Compound	Space group	Theory	Isotropic shear modulus μ (Hill approximation) [GPa]	Modulus of elasticity (Hill average) [GPa]	C11 [GPa]	C12 [GPa]	C13 [GPa]
MgPb₂Se₃	P-3m1, trigonal	PBE	26.11	66.92	79.49	33.83	37.62